First-principles data

formula  observed  functional  calculated band gap [eV]
tetragonal InAgS2  band gap = 1.9 eV (chalcopyrite, direct, at unspecified low temperature, electroreflectance)  r²SCAN+D3(BJ)  0.81